Within MACE-MPA-0 (machine-learned potential), Cs2Rb2TlBr5 [C2] is found to have a ΔHf of -1.72 eV per atom.

Within DFT-r2SCAN, CdMgTe7Zn5 [R3m] is found to have a ΔHf of -0.62 eV per atom.

Within DFT-HSE06, CoFeMgSc3 [I4/mmm] is found to have a ΔHf of -0.03 eV per atom.

AlCuRu [P4/nmm] was studied in DFT-r2SCAN, where its ΔHf equals -0.31 eV per atom.

Within MACE-MPA-0 (machine-learned potential), MnPt [Pmma] (remark: not the ground state) is found to have a ΔHf of -0.39 eV per atom.

HfNbCu [P4/nmm] was studied in DFT-r2SCAN, where its ΔHf equals -0.10 eV per atom.

HfHgLaSb3 [P2_1/m] was studied in r²SCAN+D3(BJ), where its ΔHf equals -0.69 eV per atom.

MoNbRhTa [P4mm] was studied in DFT-PBEsol, where its ΔHf equals -0.29 eV per atom.

AuGeS2Se [C2/m] was studied in optB88-vdW, where its ΔHf equals -0.20 eV per atom.

Al9CuMo2 [P312] was studied in PET-MAD-S 1.6 (machine-learned potential), where its ΔHf equals -0.21 eV per atom.

Within rev-vdW-DF2, ZrTi5Ga2N2 [Amm2] (remark: doubtful: it includes the strain energy of another functional's geometry) is found to have a ΔHf of -1.14 eV per atom.

Within DFT-r2SCAN, N3Nb2Ti [P6_3mc] is found to have a ΔHf of -1.11 eV per atom.

Within BLYP, C2HfSi [Pmc2_1] is found to have a ΔHf of -0.30 eV per atom.

Within DFT-HSE06, BeAg2I4 [I-42m] is found to have a ΔHf of -0.60 eV per atom.

Within PET-OMat-S (machine-learned potential), Ba2HgNi [R3m] is found to have a ΔHf of -0.18 eV per atom.

LaO6TaTi [P-31c] was studied in DFT-PBEsol, where its ΔHf equals -3.24 eV per atom.

Within DFT-HSE06, La2MgNa [Pmm2] is found to have a ΔHf of 0.09 eV per atom.

Within DFT (LDA), CuMo [Pmma] is found to have a ΔHf of 0.22 eV per atom.

HfPt2Se3Te3 [P3m1] was studied in BEEF-vdW, where its ΔHf equals -0.48 eV per atom.

LuScCu2O2Se2 [P4mm] was studied in MACE-MPA-0 (machine-learned potential), where its ΔHf equals -1.95 eV per atom.

Within PET-OMAD-S (machine-learned potential), PdAu2In [Fm-3m] is found to have a ΔHf of -0.22 eV per atom.

AlF6Pt [C2/m] was studied in rVV10, where its ΔHf equals -2.32 eV per atom.

Within WC, Ag4BaCaSn4 [Cmmm] (remark: doubtful: it includes the strain energy of another functional's geometry) is found to have a ΔHf of -0.38 eV per atom.

SSe7TiZr3 [P3m1] was studied in rVV10, where its ΔHf equals -1.29 eV per atom.

AlGaIn2P4 [R3m] was studied in WC (remark: doubtful: it includes the strain energy of another functional's geometry), where its ΔHf equals -0.32 eV per atom.

Within DFT-PBEsol, AlCs2Te4V [C2] is found to have a ΔHf of -0.64 eV per atom.

Within DFT-PBEsol, Cu7Ir [Fm-3m] is found to have a ΔHf of 0.04 eV per atom.

MoRh2Zn [I4/mmm] was studied in revTPSS, where its ΔHf equals -0.23 eV per atom.

Within WC, hafnium(IV) selenide [P2_1/c] is found to have a ΔHf of -1.27 eV per atom.

Within WC, AsBaBiO6Sr [R3] (remark: doubtful: it includes the strain energy of another functional's geometry) is found to have a ΔHf of -1.98 eV per atom.

copper(II) diselenite [C2/c] was studied in HSE06+D3(BJ) (remark: not the ground state), where its ΔHf equals -0.72 eV per atom.

Within DFT (LDA), SnInBiSe [P3m1] (remark: doubtful: it includes the strain energy of another functional's geometry) is found to have a ΔHf of -0.17 eV per atom.